crystal; symmetry; system; theory; result
Be₂Zn₃Se₃Te₂; R3m, #160; -; r2SCAN; formation energy -0.69 eV atom⁻¹
ZrV₃S₅Te₃; P3m1, #156; -; r2SCAN+D3(BJ); cell volume per atom 21.2 Å3/atom
ruthenium tantalum vanadium oxide Ru₂TaVO₈; Imm2, #44; (010) plane strained biaxially by -1.2%; r2SCAN; "maximum distance from V to its first-shell neighbors 1.977 angstrom; out-of-plane strain normal to (010) 0.610 %"
Pt-Cu-Al compound PtCu₃Al₄; Im3̄m, #229; -; MACE-MPA-0 (machine-learned potential); "second-order elastic constant C11 127.1 GPa; second-order elastic constant C12 142.7 GPa; second-order elastic constant C44 67.90 GPa"
Zr-Fe-Ga compound ZrFeGa₅; P4/mmm, #123; -; SOGGA; formation energy -0.46 eV atom⁻¹
PSF₃ (thiophosphoryl fluoride); Pmn2₁, #31; at p = 6 GPa; SevenNet-0+D3(BJ) (machine-learned potential); cell volume per atom 13.2 Å3/atom
ordered ZrSnS₃.₅Se₀.₅; P3m1, #156; -; rVV10; formation energy -1.07 eV atom⁻¹
BeCu2SiTe4; I-42m; -; r2SCAN; reciprocal of the direction-averaged inverse hole effective mass 0.218 m_0